DFT results

We ran DFT (r2SCAN) on a dilute Rh solute in Ti7NbN8 (titanium niobium nitride) [Fm-3m] (remark: it replaces Nb; with a chemical potential of -1.65 eV for the replaced atom) and found that its enthalpy of solution from the pure element is 2.45 eV. When a dilute B solute on Si's site in Ni3PdSi4 [P21/m] is calculated with DFT (r2SCAN) (remark: with a chemical potential of -0.1 eV for the replaced atom), the enthalpy of solution from the pure element is 1.22 eV. When a dilute Hf solute in Ta3Al2C (tantalum aluminum carbide) [P4132] is calculated with DFT (r2SCAN) (remark: it replaces Ta; with a chemical potential of -0.3 eV for the replaced atom), the enthalpy of solution from the pure element is -0.45 eV. We ran DFT (r2SCAN) on a dilute Si solute in intermetallic La9Ru4In5 [I4/mmm] (remark: it replaces In; with a chemical potential of -0.9 eV for the replaced atom) and found that its enthalpy of solution from the pure element is -1.10 eV. We ran DFT (r2SCAN) on a dilute In solute in ruthenium dioxide [P42/mnm] (remark: it replaces Ru; with a chemical potential of -1.38 eV for the replaced atom) and found that its enthalpy of solution from the pure element is -1.97 eV. We ran r2SCAN+rVV10 on a dilute Ru solute in gray antimony (Sb) (remark: it replaces Sb) and found that its enthalpy of solution from the pure element is 1.16 eV, its enthalpy of solution at saturation is 2.05 eV and its volume change of the host lattice is -28.2 Å³ per solute atom. When a dilute Sn solute in BaNi9As5 [P63/mmc] is calculated with DFT (r2SCAN) (remark: it replaces As; with a chemical potential of -1.15 eV for the replaced atom), the enthalpy of solution from the pure element is -0.46 eV. When a dilute Ga solute in SrRuO3 [I4/mcm] is calculated with DFT (r2SCAN) (remark: it replaces Ru; with a chemical potential of -1.12 eV for the replaced atom), the enthalpy of solution from the pure element is -3.61 eV. We ran DFT (r2SCAN) on a dilute Mg solute in MnAl6 [Cmcm] (remark: it replaces Al; with a chemical potential of 0.0 eV for the replaced atom) and found that its enthalpy of solution from the pure element is 0.40 eV. We ran DFT (r2SCAN) on a dilute Nb solute in D022 titanium trialuminide (remark: it replaces Ti; with a chemical potential of -1.72 eV for the replaced atom) and found that its enthalpy of solution from the pure element is -1.91 eV. When a dilute Ti solute in face-centered cubic aluminum is calculated with DFT (r2SCAN) (remark: it replaces Al), the enthalpy of solution from the pure element is -1.16 eV, the enthalpy of solution at saturation is 0.60 eV, the volume change of the host lattice is 0.7 Å³ per solute atom and the vacancy–solute binding energy at the most strongly binding neighbor site is -0.31 eV. When a dilute Co solute in NaLuPd6O8 (sodium lutetium palladium oxide) [Pm-3] is calculated with DFT (r2SCAN) (remark: it replaces Lu; with a chemical potential of -8.29 eV for the replaced atom), the enthalpy of solution from the pure element is -0.93 eV. When a dilute Si solute in Ni3Sn4 [C2/m] is calculated with DFT (r2SCAN) (remark: it replaces Sn; with a chemical potential of 0.0 eV for the replaced atom), the enthalpy of solution from the pure element is 0.17 eV. When a dilute Mo solute in rock-salt TiC [Fm-3m] is calculated with DFT (r2SCAN) (remark: it replaces Ti; with a chemical potential of -1.96 eV for the replaced atom), the enthalpy of solution from the pure element is -0.65 eV. When dilute oxygen on the nitrogen site in ScZrN2 (scandium zirconium nitride) [P4/mmm] is calculated with DFT (r2SCAN) (remark: with a chemical potential of -3.82 eV for the replaced atom), the enthalpy of solution from the pure element is -5.77 eV. When a dilute Si solute in cementite-type Cr3C is calculated with DFT (r2SCAN) (remark: it replaces Cr; with a chemical potential of 0.0 eV for the replaced atom), the enthalpy of solution from the pure element is 0.19 eV.